{"compound": "fluorinated (110) facet of rutile-phase GeO2 bearing 5.6 terminally bonded and 5.6 bridge-bonded fluorine atoms per nm²", "system": "etch step *GeF + *O + HF(g) + H2O(g) → *GeF-F + *O-H + H2O(g) (HF splitting its H-F bond over GeF and O, with H2O as the proton's relay), 1.07 nm² slab cell", "method": "rev-vdW-DF2//r2SCAN+rVV10", "remark": "not checked against measurements; other bonds change too; sensitive to the slab's thickness", "reaction energy (from the separated reactants to the separated products) [eV]": 0.81, "reaction energy (from the separated reactants to the adsorbed products, before desorption) [eV]": 0.68, "desorption energy of the gaseous product [eV]": 0.13}
{"compound": "clean (100)-oriented TiN surface", "system": "reaction C4H12NSi* + H2O → C4H13NOSi + H* at a full inhibitor layer of bis(dimethylamino)dimethylsilane (bound by SiMe2(NMe2)2 → SiC4H12N* + C2H6N*; 1.1 per nm²), in-plane cell area 1.78 nm²", "method": "RPBE//r2SCAN+rVV10", "remark": "r2SCAN+rVV10 missed its lab check on layers' densities and losses", "reaction energy (from the separated reactants to the separated products) [eV]": -0.82}
{"compound": "CH3CHCHCH2* dissociation to CH2CHCHCH2* + H* at the (10-11) surface of ruthenium", "method": "r2SCAN+rVV10//rev-vdW-DF2", "remark": "not checked against measurements", "reaction energy (each species adsorbed separately) [eV]": -0.57}
{"compound": "conversion of adsorbed CH2CHC(O)CHCCHC and adsorbed oxygen into adsorbed CHCHC(O)CHCCHC and adsorbed OH on Ni(111)", "method": "RPBE//rev-vdW-DF2", "remark": "not checked against measurements", "reaction energy (each species adsorbed separately) [eV]": 0.34}
{"compound": "Sc(CH3CH(CH2)CH3)Br2(ad) + H(ad) → ScBr2(ad) + CH3CH(CH3)CH3(ad) (Al3Sc(111) slab, Al/Sc termination)", "method": "r2SCAN+rVV10//rev-vdW-DF2", "remark": "this method puts whole depositions too far uphill", "reaction energy (each species adsorbed separately) [eV]": 0.08}
{"compound": "the reaction Ni(EtCp)2* + H* → Ni(EtCp)* + EtCpH* on Ni-terminated δ-Ni2Si(100) (axes b < a < c)", "system": "EtCpH: 1-ethylcyclopentadiene", "method": "optB88-vdW//rev-vdW-DF2", "remark": "this method puts whole depositions too far uphill", "reaction energy (each species adsorbed separately) [eV]": -2.66}
{"compound": "amorphous phase of HfAl2O5", "system": "reaction Al-O + NH3 → Al-NH2 + H-O of one molecule with one Al-O bond, at one 1.83 Å bond picked for a low transition state and for a low product, with the attacked Al bonded to 4 O, and the leaving O to 2 Al and 1 Hf at angles of 109° and 132° to the bond", "method": "r2SCAN+rVV10", "remark": "this method missed its lab check on reaction energies; a learned potential made the glass; other bonds change too; the search is unsure in glasses with a metal", "reaction energy (from the free gas and the empty glass, negative if favourable) [eV]": -0.12}
{"compound": "Co(0001) with 1.2 Cl/nm² on the terrace", "system": "etch step *CoCl2 + *Cl → CoCl3(g) (the Co is an adatom, and takes Cl from the terrace), 0.84 nm² slab cell", "method": "rev-vdW-DF2//r2SCAN+rVV10", "remark": "not checked against measurements", "reaction energy (to the adsorbed products, before desorption) [eV]": 0.34}
{"compound": "conversion of the adsorbates Al(N(CH3)2)2 and CuI into the adsorbates Al(N(CH3)2)2I and Cu on θ-CuAl2(001) terminated by aluminum", "method": "RPBE//rev-vdW-DF2", "remark": "this method puts whole depositions too far uphill; the surface itself rearranges", "reaction energy (each species adsorbed separately) [eV]": 0.12}
{"compound": "Cl loss from SiH2Cl* to give SiH2* and Cl* on the Si-terminated (10-11) facet of hexagonal-phase MoSi2", "method": "rev-vdW-DF2", "remark": "not checked against measurements; a pose with a barely broken bond is lower", "reaction energy (each species adsorbed separately) [eV]": -0.54}
{"compound": "the reaction MoO2(CH3)Cl* + H* → MoO2Cl* + CH4* on Mo(111)", "method": "optB88-vdW//rev-vdW-DF2", "remark": "this method puts whole depositions too far uphill", "reaction energy (each species adsorbed separately) [eV]": -0.04}
{"compound": "reaction RhCp(CO)2* + O* → RhCp(CO)* + CO2* on Rh(111)", "method": "optB88-vdW//rev-vdW-DF2", "remark": "this method puts whole depositions too far uphill", "reaction energy (each species adsorbed separately) [eV]": 0.39}
{"compound": "amorphous InGaZnO4 film surface with an areal OH density of 6.9/nm²", "system": "reaction O-H* + Ru(tmm)(CO)3 → O-Ru(CO)3(tmm·H)* (Ru(tmm)(CO)3 = tricarbonyl(trimethylenemethane)ruthenium), in-plane cell area 1.16 nm²", "method": "HSE06-D3(BJ)//r2SCAN+rVV10", "remark": "not checked against measurements; one patch of a glass that a learned potential made; the slab has a lower form", "reaction energy (from the separated reactants to the adsorbed products) [eV]": -0.69}
{"compound": "non-crystalline Si3N4 with 4.3 surface NH2 and 4.3 surface NH per square nanometer", "system": "reaction N-H* + Si(nBu)(OH)3 → N-Si(nBu)(OH)2* + H2O (Si(nBu)(OH)3 = butyltrihydroxysilane), in-plane cell area 1.16 nm²", "method": "rev-vdW-DF2//r2SCAN+rVV10", "remark": "not checked against measurements; its edge-sharing tetrahedra may be unusually reactive; one patch of a glass that a learned potential made; the slab has a lower form", "reaction energy (from the separated reactants to the adsorbed products) [eV]": -0.76, "reaction energy (from the separated reactants to the separated products) [eV]": -0.25, "desorption energy of the gaseous product [eV]": 0.51}
{"compound": "cyclo[C(CCH3)CCCHCH]* + * → cyclo[C(CCH2)CCCHCH]* + H* on NiSi(111) (Ni/Si-terminated)", "method": "rev-vdW-DF2", "remark": "not checked against measurements", "reaction energy (each species adsorbed separately) [eV]": 0.07}
{"compound": "methylated a-SiO2 representing SiOCH, with surface densities of 2.8 nm⁻² for Si-CH3 and 1.4 nm⁻² for OH", "system": "reaction O-H* + Mo(MeCp)(CO)2(NO) → O-Mo(CO)2(NO)* + MeCpH (Mo(MeCp)(CO)2(NO) = dicarbonyl(methylcyclopentadienyl)(nitrosyl)molybdenum), in-plane cell area 1.45 nm²", "method": "HSE06-D3(BJ)//r2SCAN+rVV10", "remark": "not checked against measurements; one patch of a glass that a learned potential made; the slab may have a lower form", "reaction energy (from the separated reactants to the adsorbed products) [eV]": -0.05, "reaction energy (from the separated reactants to the separated products) [eV]": 1.05, "reaction energy (from the separated reactants to the separated products, with the surface annealed) [eV]": 0.84, "desorption energy of the gaseous product [eV]": 1.10}